Within HSE06 + transition-state theory with a kT/h prefactor, an O vacancy near the interface of SiO2 on the polar faces of 4H-SiC (5.2 Å into the amorphous SiO2 from interface 1, the Si face, (0001), of 4H-SiC against SiO2, total charge 0, reaction: Si-Si + a free H atom → Si• + H-Si, or a bridge of H) (remark: one path at one site in one model; more than one step, with one saddle converged; not checked against measurements) is found to have a log10 of the ZPE-corrected reverse rate constant in s⁻¹ at 125 °C of -9.6 and a log10 of the ZPE-corrected reverse rate constant in s⁻¹ at 400 °C of -0.2.